First-principles data

PET-MAD, on structures that it relaxed and DFT didn't gives the (010) surface of TiGaSi (Cmcm) (remark: on the Ti side of (010), with the saddle 0.44 eV below the gas) a dissociative adsorption barrier of gas-phase CO (MLIP, on MLIP-relaxed structures) of 0.00 eV.
PET-MAD, on structures that it relaxed and DFT didn't predicts that the (001) surface of Zr2AlSi (Amm2) (remark: on the first side of (001), with the saddle 1.11 eV below the gas) has a dissociative adsorption barrier of gas-phase CO (MLIP, on MLIP-relaxed structures) of 0.00 eV.
PET-MAD, on structures that it relaxed and DFT didn't gives the (31-1) surface plane of monoclinic Ti<sub>2</sub>V<sub>2</sub>C<sub>3</sub> (#12) (remark: on (31−1), with the saddle 1.41 eV below the gas) a dissociative adsorption barrier of gas-phase CO (MLIP, on MLIP-relaxed structures) of 0.00 eV.
PET-MAD, on structures that it relaxed and DFT didn't predicts that the (010) surface plane of orthorhombic TiWB (#63) (remark: on the Ti side of (010), with the saddle 3.45 eV below the gas) has a dissociative adsorption barrier of gas-phase CO (MLIP, on MLIP-relaxed structures) of 0.00 eV.
PET-MAD, on structures that it relaxed and DFT didn't gives the (211) surface plane of tetragonal dicobalt boride (#140) (remark: on (211), with the saddle 0.15 eV below the gas) a dissociative adsorption barrier of gas-phase CO (MLIP, on MLIP-relaxed structures) of 0.00 eV.